Ir(cyclo-CCHCHCHCH)(CH2CHCHCH2)* → Ir(CH2CHCHCH2)* + cyclo-CCHCHCHCH* on Ir(100) by RPBE//rev-vdW-DF2 (remark: an adsorbate's ring lies on the surface, and has nearly left its metal) => Ea from the adsorbed reactant 0.85 eV
conversion of adsorbed 1,3-cyclohexadiene into cyclo[CH2CHCHCHCHCH]* and H* on Ru(0001) precovered with 7.9 CO/nm², 1.02 nm² cell, chd: 1,3-cyclohexadiene by r2SCAN+rVV10//rev-vdW-DF2 (remark: the same calculation in rev-vdW-DF2 missed its lab check on clean surfaces' barriers) => Ea from the adsorbed reactant 0.04 eV, ETS(covered) − ETS(clean), both relative to the gas phase 0.80 eV